Simulation summary

PET-OMat-S (machine-learned potential) gives AgCu₃ in R-3m, rhombohedral a lowest optical phonon at the zone centre (negative if imaginary) of 32.95 cm⁻¹.
DFT-r2SCAN gives a germanium atom occupying an indium lattice site in AlBi₂In in I-42d, tetragonal (1-in-8 replacement) a lattice constant a of 6.568 Å, a lattice constant c of 13.01 Å, a mean distance from the doped site to its 4 nearest neighbours of 2.843 Å and a change in volume per atom of -0.407 %.